Formula	System	Theory	Remark	Result
NH on W(110)	-	r²SCAN+rVV10//rev-vdW-DF2	the same calculation in rev-vdW-DF2 missed its lab check	formation energy (against NH3(g) and H2(g)) -1.72 eV
fluorine incorporated in place of oxygen in the amorphous In2O3 network	O site, host d(O–In) = 2.17, 2.18, 2.29, 2.37 Å, E_F = E_CBM, μ = ½E(F2) and ½E(O2)	r²SCAN	a learned potential made the glass; not checked against measurements; one site in one model; in a larger cell the conduction band may take its electrons	formation energy (charge -1) 0.87 eV